Task: estimate the r²SCAN+rVV10 result for the band of the torsion of OH bonded to Si (mixed with the torsion of OH bonded to B; one mode per cell) at the reacting site before the step B-O-H* + HfCl4 → B-O-HfCl3* + HCl (earlier: BCl3 binds at O-H and loses Cl as HCl, then H2O replaces the grafted group's Cl with OH, releasing HCl (twice)) on α-cristobalite SiO2(101) slab bearing 4.9 single silanols (≡Si-OH) per square nanometer of surface (simulation cell of 1.6 nm²).
Answer: weight of the assigned motion in the band 43 %

Q: What does r²SCAN give for an O atom (bonded to 3 Ga; 3.89 Å from the defect) at an O vacancy with one H 2.4 Å away (charge -1; as H on metal; the missing O was bonded to 2 Ga and 1 Zn; the metals nearest to the vacant site are Ga at 1.5 Å, Zn at 1.7 Å, Ga at 2.1 Å, Ga at 2.6 Å and Ga at 2.9 Å) in amorphous oxide of Ga and Zn in the atomic ratio 5:1 (remark: not checked against measurements; a learned potential made the glass; metals trap two of the electrons; without the cell's charged background, about 0.2 eV higher per unit of positive charge; with the core hole its sign may differ)?
A: The ΔEB(O 1s, initial state) with respect to the pristine-film O average is 0.16 eV and the defect-induced initial-state shift in the O 1s binding energy of the same atom is 0.01 eV.

Task: estimate the r²SCAN-D4/SMD//B3LYP-D4 result for Ga–O bond cleavage in Ga(OH)2(H2O)-OGa(OH)2(H2O) (Ga2O3 cluster model) by two HF molecules in aqueous solution (microsolvated by 3 additional H2O, c(preassociated etchant) = 1 mol/L, entering ligand first adds to the metal center) (remark: this method missed its lab check; the change with temperature is unreliable; the metal has fewer neighbors than in many solids, so may react far more easily than its film; the metal may hold too few waters; ωB97M-V's barriers on metals are below measured ones; forms with a further bridge, which can be much lower, were left out).
Answer: base-10 logarithm of the per-bond Eyring rate in s⁻¹ at 80 °C and a pre-associated etchant concentration of 1 mol L⁻¹ 7.8

Task: estimate the r²SCAN on r²SCAN+rVV10 geometries result for the reaction Ge-Ge + H2S → Ge-SH + H-Ge of one molecule with one Ge-Ge bond in GeSe glass (one 2.6 Å bond taken as representative, with the attacked Ge bonded to 3 Se and 1 Ge and the leaving Ge bonded to 2 Se and 1 Ge at angles of 94° and 103° to the bond) (remark: barely checked against measurements; a learned potential made the glass; other bonds change too; probably about 0.2 eV too low, to judge by coupled cluster on molecules; includes the molecule's move from another atom, where it may react more easily; the attacked bond doesn't fully break).
Answer: barrier to reaction from the molecule's energetically most favourable state beside the bond 1.09 eV